At the r2SCAN level, a neutral N monovacancy (site 3 of 8) in Sn₂Si₃GeN₈ (Pm) (cell size N_atoms = 28) shows an average outward relaxation of the first-neighbor shell around the defect of 0.017 Å and a largest displacement of a host atom of 0.168 Å.
According to r2SCAN, a neutral Sn vacancy in SnGeSi6 (R3m) (32-atom cell) has an average outward relaxation of the first-neighbor shell around the defect of -0.238 Å and a largest displacement of a host atom of 0.311 Å.
At the rVV10 level, neutral antisite Se on the Pd sublattice in orthorhombic PdSe₂ (cell size N_atoms = 24) shows an average outward relaxation of the first-neighbor shell around the defect of 0.148 Å and a largest displacement of a host atom of 0.151 Å.
According to PBE, a neutral B vacancy (site 3 of 4) in AlB4P5 (Cm) (30-atom cell) has an average outward relaxation of the first-neighbor shell around the defect of -0.043 Å and a largest displacement of a host atom of 0.192 Å.
According to PBE+D3(BJ), neutral antisite Se on the Sb sublattice (5-fold site) in Sb₂Se₃ (Pnma) (cell size N_atoms = 40) has an average outward relaxation of the first-neighbor shell around the defect of 0.062 Å and a largest displacement of a host atom of 0.190 Å.
At the LDA level, a neutral In vacancy (site 3 of 3) in In3AlO6 (R3) (40-atom cell) shows an average outward relaxation of the first-neighbor shell around the defect of 0.156 Å and a largest displacement of a host atom of 0.185 Å.
At the PBE+D3(BJ) level, a neutral Se monovacancy (next to 3 Mo) in MoWSe₄ (P6̄m2) (cell size N_atoms = 24) shows an average outward relaxation of the first-neighbor shell around the defect of -0.045 Å and a largest displacement of a host atom of 0.055 Å.
According to r2SCAN, a neutral Cu monovacancy in Mg₆CuSb (Amm2) (cell size N_atoms = 32) has an average outward relaxation of the first-neighbor shell around the defect of 0.011 Å and a largest displacement of a host atom of 0.124 Å.
At the PBEsol level, a neutral Si vacancy (site 5 of 7) in GeSi7 (Pm) (32-atom cell) shows an average outward relaxation of the first-neighbor shell around the defect of -0.385 Å and a largest displacement of a host atom of 0.625 Å.
At the LDA level, a neutral C monovacancy in Ta₂W₂CN₃ (Cmm2) (cell size N_atoms = 32) shows an average outward relaxation of the first-neighbor shell around the defect of -0.010 Å and a largest displacement of a host atom of 0.043 Å.
At the PBE+D3(BJ) level, a neutral In vacancy (site 2 of 3) in In3GaSe2S2 (P3m1) (under +1.5% of biaxial strain in the (0001) plane, 32-atom cell) shows an average outward relaxation of the first-neighbor shell around the defect of -0.775 Å and a largest displacement of a host atom of 1.347 Å.
According to PBE, a neutral O monovacancy (site 3 of 4) in mullite-type Bi₂Al₄O₉ (cell size N_atoms = 30) has an average outward relaxation of the first-neighbor shell around the defect of -0.037 Å and a largest displacement of a host atom of 0.421 Å.
At the PBEsol level, neutral antisite Ta on the Ti sublattice in TiTaSi₄ (Amm2) (cell size N_atoms = 30) shows an average outward relaxation of the first-neighbor shell around the defect of 0.031 Å and a largest displacement of a host atom of 0.041 Å.
According to PBEsol, a neutral P monovacancy in wurtzite AlP (cell size N_atoms = 36) has an average outward relaxation of the first-neighbor shell around the defect of -0.214 Å and a largest displacement of a host atom of 0.316 Å.
At the rev-vdW-DF2 level, neutral antisite Mo on the S sublattice in Mo₂SSe₂Te (P3m1) (cell size N_atoms = 24) shows an average outward relaxation of the first-neighbor shell around the defect of -0.082 Å and a largest displacement of a host atom of 0.118 Å.
According to PBE, neutral antisite Si on the Ni sublattice (site 2 of 4) in Pt₃Ni₅Si₈ (Cm) (cell size N_atoms = 32) has an average outward relaxation of the first-neighbor shell around the defect of 0.070 Å and a largest displacement of a host atom of 0.273 Å.
At the PBE level, a neutral Se monovacancy (site 2 of 3) in Zn₂SSe (P3m1) (cell size N_atoms = 36) shows an average outward relaxation of the first-neighbor shell around the defect of -0.295 Å and a largest displacement of a host atom of 0.514 Å.
According to PBE, a neutral Ca-on-Si antisite in CaSi2 (P4332) (24-atom cell) has an average outward relaxation of the first-neighbor shell around the defect of 0.238 Å and a largest displacement of a host atom of 0.775 Å.
At the PBEsol level, neutral antisite Ga on the In sublattice (site 3 of 3) in InGaN₂ (P3m1) (cell size N_atoms = 36) shows an average outward relaxation of the first-neighbor shell around the defect of -0.162 Å and a largest displacement of a host atom of 0.194 Å.
At the PBE level, a neutral Cd monovacancy (11-fold site) in Au₅Cd₈ (I4̄3m) (cell size N_atoms = 26) shows an average outward relaxation of the first-neighbor shell around the defect of -0.147 Å and a largest displacement of a host atom of 0.488 Å.
According to PBEsol, a neutral O monovacancy (next to 2 Ge and 1 Ti) in TiGeO₄ (Cmmm) (cell size N_atoms = 24) has an average outward relaxation of the first-neighbor shell around the defect of 0.015 Å and a largest displacement of a host atom of 0.134 Å.
According to PBEsol, a neutral Cu monovacancy in cuprite (Cu₂O) (cell size N_atoms = 24) (remark: doubtful) has an average outward relaxation of the first-neighbor shell around the defect of -0.164 Å.
According to PBEsol, a neutral Mn monovacancy in Mn₂SSe (R3̄m) (cell size N_atoms = 28) has an average outward relaxation of the first-neighbor shell around the defect of 0.075 Å and a largest displacement of a host atom of 0.122 Å.
At the PBE level, a neutral Cu monovacancy in gamma-CuI (F4̄3m) (cell size N_atoms = 32) shows an average outward relaxation of the first-neighbor shell around the defect of -0.019 Å and a largest displacement of a host atom of 0.053 Å.